gaseous SiCl2(AsH3)⁻, doublet, in loosely held pieces, anion of: (arsine)dichlorosilicon by ωB97X-D3(BJ) → zero-point energy correction 0.702 eV, harmonic frequency of the softest vibrational mode 34 1/cm, ω_max (harmonic) 2298 1/cm
gaseous W(NMe2), name: (dimethylamido)tungsten by ωB97X-D3(BJ) → zero-point energy correction 2.238 eV
gaseous InCl(OEt), name: chloro(ethoxo)indium by ωB97X-D3(BJ) → zero-point energy correction 1.925 eV
gaseous Zr(NCO)4⁺, doublet, cation of: tetrakis(isocyanato)zirconium by ωB97X-D3(BJ) → zero-point energy correction 1.416 eV
gaseous B(OH)3⁺, doublet, cation of: trihydroxyborane by ωB97X-D3(BJ) → zero-point energy correction 1.234 eV, harmonic frequency of the softest vibrational mode 212 1/cm, ω_max (harmonic) 3830 1/cm
gaseous SH⁺, triplet, cation of: sulfanyl radical by ωB97X-D3(BJ) → zero-point energy correction 0.161 eV, harmonic frequency 2599 1/cm
gaseous Ru(dmbd)⁻, doublet, anion of: (2,3-dimethylbutadiene)ruthenium by ωB97X-D3(BJ) → zero-point energy correction 3.882 eV
gaseous guan⁺, singlet, rearranged, cation of: the neutral radical of the N,N'-diisopropyl-2-dimethylamidoguanidinato ligand by ωB97X-D3(BJ) → zero-point energy correction 7.924 eV